Q: What does r2SCAN give for a (101)-oriented surface of C16 Zr2Fe?
A: The surface energy σ is 1.78 J/m^2.

Q: What does r²SCAN+rVV10 give for a (010)-oriented surface of ThSnGe (thorium tin germanide) (Cmcm)?
A: The surface energy σ is 1.55 J/m^2.

Task: estimate the r2SCAN result for a (10-11)-oriented surface of Ba8Pt8MoTe7O48 (P312) (remark: may be polar).
Answer: surface energy σ 1.00 J/m^2

Task: estimate the r2SCAN result for the (001) surface of Li3MgAg6 (P4mm).
Answer: surface energy σ 0.81 J/m^2

Q: What does r²SCAN+rVV10 give for the (001) surface of SbTe2 (C2/m)?
A: The surface energy σ is 0.21 J/m^2.

Task: estimate the r2SCAN result for a (100)-oriented surface of CaNi2SiP (P4/nmm) (spin polarisation off).
Answer: surface energy σ 1.39 J/m^2

Q: What does r2SCAN give for the (112) surface of ErIrP (Pnma)?
A: The surface energy σ is 1.41 J/m^2.

Task: estimate the r²SCAN+rVV10 result for a (001)-oriented surface of Ba3V2O7 (barium vanadium oxide) (I4/mmm).
Answer: surface energy σ 0.54 J/m^2

Q: What does r2SCAN give for a (110)-oriented surface of Zr5Te4 (zirconium telluride) (I4/m)?
A: The surface energy σ is 0.50 J/m^2.

Task: estimate the r²SCAN+rVV10 result for a (10-1)-oriented surface of Sc3Bi2Te (scandium bismuth telluride) (C2/m).
Answer: surface energy σ 0.59 J/m^2

Task: estimate the r²SCAN+rVV10 result for a (100)-oriented surface of SbSi15F64 (P-43m).
Answer: surface energy σ 0.11 J/m^2

Task: estimate the r2SCAN result for a (001)-oriented surface of La4SiO2 (I4/mmm).
Answer: surface energy σ 0.79 J/m^2

Task: estimate the r²SCAN+rVV10 result for the (110) surface of TeSe (P1).
Answer: surface energy σ 0.24 J/m^2

Q: What does r2SCAN give for a (001)-oriented surface of Mn-Ir-Ga compound MnIr4Ga3 (Pmmm)?
A: The surface energy σ is 1.64 J/m^2.

Task: estimate the r2SCAN result for a (021)-oriented surface of thortveitite-type Cd2As2O7.
Answer: surface energy σ 0.74 J/m^2

Task: estimate the PBEsol result for a (01-11)-oriented surface of In2Ga4O9 (indium gallium oxide) (P-3c1).
Answer: surface energy σ 1.28 J/m^2